With LDA, we obtain for V2PtS6 in No. 12 a density of states within about 0.2 eV of the Fermi energy of 0.218 states/eV per atom. With PBEsol, we obtain for BiIn6Ni4Sb in No. 38 a bulk modulus B of 94 GPa. Calculations on the (001) surface of Mo2V2C3 in No. 12 (film thickness 5.1 Å) with mBEEF yield a density of states within about 0.2 eV of the Fermi energy of 0.543 states/eV per atom. With PBEsol, we obtain for a neutral native K interstitial in SnCdKCs in No. 38 (32-atom simulation cell, with respect to the elemental phases) an E_f of 0.67 eV. Calculations on ordered Mg0.5Cd0.5S in No. 26 with r2SCAN+rVV10 yield a calculated energy band gap of 2.72 eV. Calculations on the (110) surface of Ag3PdLa4 in No. 123 (film thickness 13.2 Å) with AM05 yield a workfunction of 2.05 eV. With HISS, we obtain for a neutral In vacancy in a sheet of NbInO3 (30-site supercell) (remark: doubtful) an ionization energy of 6.43 eV. With HSE06, we obtain for the (11-20) surface of hexagonal Ni3N (film thickness 4.5 Å) a calculated energy band gap of 0.00 eV. With r2SCAN, we obtain for CuSr2O2F2 in No. 69 a calculated energy band gap of 0.00 eV. With HSE06+D3(BJ), we obtain for a neutral S vacancy (site 1 of 3) in Zr2TiS6 in P-3m1 (36-atom cell) a calculated occupied-unoccupied gap of 0.670 eV, a total spin magnetic moment of the cell of 2 μ_B and a maximum local spin moment of 0.600 μ_B. With r2SCAN+rVV10, we obtain for the (11-20) surface of CaAl2Si2-type BaMg2As2 in P-3m1 (6.7 Å film) a calculated energy band gap of 0.98 eV. With PBEsol, we obtain for the (100) surface of CrCa2N3 in No. 2 (film thickness 4.7 Å) a surface energy γ of 0.93 J m-2.